Calculations on a Zn atom (neighbours O at 1.89 and 1.90 Å; H at 1.73 Å; nearest metal Zn at 2.83 Å; 1.73 Å from the defect) with the most spin in its sphere at an O vacancy holding one H (charge 0; as H on metal; the missing O was bonded to 1 Ga and 3 Zn; nearest metals Zn at 1.8 Å, Ga at 1.9 Å, Zn at 2.2 Å, Zn at 2.7 Å and Zn at 3.5 Å) in amorphous In-Ga-Zn oxide (In:Ga:Zn = 1:3:6) with HSE06 on r²SCAN geometries (remark: a learned potential made the glass; it may ionize in a larger cell; this form is never the stable one in HSE06) yield a site-projected s spin magnetisation (PAW sphere) of 0.061 electrons, a p-orbital spin population in the atom's PAW sphere of 0.061 electrons and an on-site d spin population (PAW sphere) of 0.002 electrons.

With HSE06 on r²SCAN geometries, we obtain for an In atom (neighbours O at 2.10, 2.12, 2.18, 2.26 and 2.50 Å; nearest metal Ga at 2.99 Å; 1.72 Å from the defect) with the most spin in its sphere at an O vacancy (charge +1; the missing O was bonded to 3 In and 1 Ga; nearest metals In at 1.7 Å, Ga at 2.0 Å, In at 2.5 Å, In at 2.5 Å and Zn at 3.3 Å) in low-density non-crystalline InGaZnO4 (mass density 5.53 g/cm³) (remark: a learned potential made the glass; this form is never the stable one in HSE06) a site-projected s spin magnetisation (PAW sphere) of 0.072 electrons, a p-orbital spin population in the atom's PAW sphere of 0.060 electrons and an on-site d spin population (PAW sphere) of 0.014 electrons.

Calculations on a Zn atom (neighbours O at 1.96, 2.01 and 2.06 Å; nearest metal Zn at 2.77 Å; 3.25 Å from the defect) with the most spin in its sphere at an O vacancy holding one H (charge 0; as H on metal; the missing O was bonded to 4 Zn; nearest metals Zn at 1.8 Å, Zn at 1.8 Å, Zn at 2.2 Å, Zn at 2.7 Å and Zn at 3.3 Å) in amorphous Ga-Zn-O with Ga:Zn = 1:5 with HSE06 on r²SCAN geometries (remark: a learned potential made the glass; it may ionize in a larger cell; this form is never the stable one in HSE06) yield a site-projected s spin magnetisation (PAW sphere) of 0.092 electrons, a p-orbital spin population in the atom's PAW sphere of 0.062 electrons and an on-site d spin population (PAW sphere) of 0.004 electrons.

With HSE06 on r²SCAN geometries, we obtain for a Ga atom (neighbours O at 1.82, 1.84, 1.84 and 1.87 Å; nearest metal Ga at 3.06 Å; 4.54 Å from the defect) at an O vacancy (charge +1; the missing O was bonded to 3 Ga; nearest metals Ga at 1.7 Å, Ga at 2.5 Å, Ga at 2.6 Å, Ga at 3.6 Å and Ga at 3.6 Å) in Ga2O3 in the amorphous phase (remark: a learned potential made the glass; this form is never the stable one in HSE06) a site-projected s spin magnetisation (PAW sphere) of 0.003 electrons, a p-orbital spin population in the atom's PAW sphere of 0.002 electrons and an on-site d spin population (PAW sphere) of 0.001 electrons.